Computed values

With r²SCAN, we obtain for MoTa<sub>4</sub>NbC<sub>6</sub> (space group P3m1) a formation energy of -0.59 eV per atom. Calculations on Fe<sub>2</sub>CoIr<sub>6</sub> (space group P-31m) (+4.5% biaxial strain in the (0001) plane) with GGA-PBEsol yield a strain normal to the (0001) plane of -2.340 %.